Computed values

Crystal & Space group & Case & Functional & Remark & Surface energy [J/m^2] \\
\hline
GeP3 & R-3m & (10-11) surface, 15.4 Å film & PBEsol & - & 0.6 \\
hafnium titanate(110) slab & C2/m & 3.6 Å film & PBEsol & - & 0.7 \\
AuCuIn8 intermetallic & C222 & (010) surface plane, 17.9 Å film & PET-OMat-S (machine-learned potential) & - & 0.3 \\
gallium indium antimonide (GaInSb2) & P3m1 & (11-20) surface plane, 4.4 Å film & PBE & doubtful: it includes the strain energy of another functional's geometry & 0.3 \\
MgLiSn & F-43m & (110) surface, 4.5 Å film & SevenNet-0 (machine-learned potential) & - & 0.4 \\
gadolinium palladium phosphide (GdPd2P2) & I4/mmm & (100) surface plane, 8.2 Å film & PBE & - & 1.1 \\
magnesium tin nitride(11-20) slab & R3m & 6.8 Å film & r2SCAN+D3(BJ) & doubtful: it includes the strain energy of another functional's geometry & 1.7 \\
WNbSi4 & I41/amd & (001) surface, 8.0 Å film & PET-MAD-S 1.6 (machine-learned potential) & - & 2.1 \\
silver indium sulfide(010) slab & Pna21 & 12.3 Å film & SCAN & doubtful: it includes the strain energy of another functional's geometry & 0.4 \\
wurtzite InN & P63mc & (10-10) surface, 6.2 Å film & MACE-MPA-0 (machine-learned potential) & - & 1.2 \\
Pt5NiGe3Si & Amm2 & (010) surface, 3.5 Å film & MACE-MPA-0 (machine-learned potential) & - & 0.8 \\
L10 NiPt(110) slab & P4/mmm & 3.8 Å film & PBEsol & - & 2.4 \\
CaGa2GeTe(11-20) slab & P63mc & 4.2 Å film & PBE & - & 0.5 \\
MoGeSi(110) slab & I4mm & 11.5 Å film & WC & doubtful: it includes the strain energy of another functional's geometry & 2.2 \\
tungsten molybdenum silicide (WMoSi4) & Cmmm & (010) surface plane, 7.8 Å film & PBEsol & - & 2.7 \\
Pb2CGe(11-20) slab & R3m & 4.1 Å film & PBE & - & 0.4 \\
TiAl4 & R-3m & (11-20) surface, 4.4 Å film & r2SCAN & - & 1.3 \\
Si2CGe(100) slab & Pmn21 & 11.7 Å film & r2SCAN & doubtful: it includes the strain energy of another functional's geometry & 0.5 \\
WC-type molybdenum phosphide(11-20) slab & - & 8.0 Å film & PBEsol & - & 2.7 \\
tantalum pentoxide(010) slab & Pmmn & 19.5 Å film & vdW-DF & doubtful: it includes the strain energy of another functional's geometry & 0.6 \\
rock-salt indium monotelluride(001) slab & - & 18.9 Å film & revPBE & - & 0.1 \\
hexagonal nickel selenide(10-10) slab & P63/mmc & 9.5 Å film & PBEsol & - & 0.6 \\
Ta2WCN2(010) slab & Amm2 & 4.4 Å film & PBEsol & - & 3.7 \\
TiSi3C4(11-20) slab & P3m1 & 7.8 Å film & PBE & doubtful: it includes the strain energy of another functional's geometry & 2.2 \\